Task: estimate the LAK on r2SCAN geometries result for a Ga atom (bonded to 4 O at 1.84 to 1.87 Å) (the higher in coupling of 2 such) in non-crystalline Ga2O3 (defect-free quenched configuration #5) (remark: such values missed their lab check; a learned potential made the glass).
Answer: quadrupole coupling C_Q of ⁷¹Ga 15.0 MHz

Q: What does LAK on r2SCAN geometries give for an O atom (bonded to 2 In, 1 Ga and 1 Zn; 2.80 Å from the defect) at an O vacancy (charge 0; the missing O was bonded to 3 In and 1 Zn; nearest metals In at 1.9 Å, Zn at 1.9 Å, In at 2.1 Å, In at 3.2 Å and Zn at 3.5 Å) in In-Ga-Zn oxide (amorphous, 3:2:1 metal atomic ratio) (remark: such values missed their lab check; a learned potential made the glass; it may ionize in a larger cell; the sign means little, as η is near 1)?
A: The quadrupole coupling C_Q of ¹⁷O is 1.51 MHz.

Task: estimate the harmonic transition-state theory on RPBE//rev-vdW-DF2 result for the reaction Rh(C2H4)2(Cp)* → Rh(cyclo[CCHCHCHCH])(C2H4)2* + H* on Rh(211) (remark: an adsorbate's ring lies on the surface, and has nearly left its metal; the barrier may be far too high, as the path may not begin at the reactant's lowest pose; only an estimate, as no saddle converged).
Answer: log10 of the forward rate constant in s⁻¹ (200 °C) 8.5, log10 of the forward rate constant in s⁻¹ (300 °C) 9.4, log10 of the forward rate constant in s⁻¹ (400 °C) 10.1 and log10 of the backward rate constant in s⁻¹ (300 °C, per site at unit coverages) -4.8

Task: estimate the ωB97X-D3(BJ) result for the gas-phase ligand exchange MoCp2Cl2 + AlH3 → MoHCpCl2 + AlH2Cp.
Answer: Mo-C distance (reacting bond in the first reactant) 2.22 Å, Mo-C Mayer bond order (reacting bond in the first reactant) 2.61, Hirshfeld charge on the Mo in the first reactant 0.50 e, Al-H distance (reacting bond in the second reactant) 1.59 Å, Al-H Mayer bond order (reacting bond in the second reactant) 0.95 and Hirshfeld charge on the Al in the second reactant 0.49 e

Task: estimate the optB88-vdW on rev-vdW-DF2 geometries result for an ordered monolayer of the phosphonic acid C6H2F5O3P (R-PO(OH)2 → RPO3H* + ½ H2, R = pentafluorophenyl) on bare Cu(100) (2.63 molecules per nm², 1 per cell) (remark: not checked against measurements).
Answer: reaction energy per molecule (from the uncoated surface and the gas, negative if favourable) -2.07 eV

Q: What does DFT-HSE06 give for Si on Al's site next to Si on Al's site in α-Al2O3 [R-3c] (charge +1, spin 1/2, about C1 symmetry, nucleus: Al with 6 O at 1.84 to 1.98 Å, 3.36 Å from the atom with the most spin) (remark: this charge is never the stable one)?
A: The quadrupole coupling eQVzz/h of ²⁷Al is 2.79 MHz, the field-gradient asymmetry η is 0.19, the net spin on the atom (in its Voronoi cell) is 0.005 electrons, the net s spin on the atom (in its PAW sphere) is 0.002 electrons, the net p spin on the atom (in its PAW sphere) is 0.002 electrons and the net d spin on the atom (in its PAW sphere) is 0.001 electrons.

Task: estimate the r2SCAN ΔSCF on r2SCAN+rVV10 geometries result for a C atom (bonded to 3 H and C; 2.0 Å above the adsorbate-free surface's top heavy atom; one of 2 alike) of intact adsorbed AlEt3 on pristine (0001) facet of β-phase Si3N4 (adsorption density 0.67 nm⁻²) (remark: its lab check passed, but had no case like this; the surface is metastable, as it has a lower form; at best metastable, as a reacted form is lower).
Answer: core-level C 1s binding energy (from the vacuum level of the adsorbate-free surface, calibrated to one measured line) 290.88 eV

Task: estimate the PBEsol on HSE06 geometries result for a pair made of O-site N and a vacancy on the Y sublattice in bixbyite Y2O3 (charge 0, spin 1, on the Y site with 6 O at a mean 2.28 Å, about C1 symmetry, nucleus: Y with 6 O at 2.18 to 2.63 Å, 3.42 Å from the atom with the most spin, mean of 2 alike).
Answer: net spin on the atom (in its Voronoi cell) 0.011 electrons

Task: estimate the BEEF-vdW on rev-vdW-DF2 geometries result for an ordered monolayer of the thiol C10H5F17S (R-SH → RS* + H*, R = 1H,1H,2H,2H-perfluorodecyl, H* on a surface anion) on bare tetragonal SrTiO3(001), SrO-ended (remark: this kind of calculation missed its lab check).
Answer: packing density with the lowest energy per molecule (out of 1.65, 2.2 and 3.3) 1.65 molecules/nm²

Q: What does optB88-vdW//rev-vdW-DF2 give for CH3OH* dissociation to CH2OH* + H* on Cl/Ru(0001) with 5.9 Cl atoms/nm² (in-plane cell area 1.02 nm²) (remark: the same calculation in rev-vdW-DF2 missed its lab check on clean surfaces' barriers; any barrier to entering the layer is left out)?
A: The energy of the transition state relative to the gas-phase reactant is -0.01 eV.

Q: What does HSE06-D3(BJ)//r2SCAN+rVV10 with a CCSD(T) cluster correction give for the reaction O-SnCl3* + H2O → O-SnCl2(OH)* + HCl (co-reactant's ligand exchange; following O-H* + SnCl4 → O-SnCl3* + HCl; the grafted Sn is bonded to one O of the surface) on α-cristobalite SiO2(101) slab with 4.9 single Si–OH groups per square nanometer of surface (in-plane supercell area of 1.63 nm²) (remark: r2SCAN+rVV10 missed its lab check on barriers)?
A: The activation barrier (from the adsorbed state) is 1.05 eV, the transition-state energy (relative to the separated reactants) is 0.05 eV, the reverse barrier (from the adsorbed products) is 0.15 eV and the overall barrier (largest rise from any state to a later one, desorption included) is 1.31 eV.

Task: estimate the binary-encounter-Bethe (BEB) theory on G0W0 levels//ωB97X-D3(BJ) result for gaseous W(CO)3 (name: tricarbonyltungsten) (remark: not checked against measurements).
Answer: total electron-impact ionization cross section at 50 eV 15.4 Å², total electron-impact ionization cross section at 70 eV 16.4 Å², total electron-impact ionization cross section at 100 eV 16.2 Å², total electron-impact ionization cross section at 200 eV 13.2 Å², total electron-impact ionization cross section at 500 eV 8.00 Å² and total electron-impact ionization cross section at 1000 eV 4.91 Å²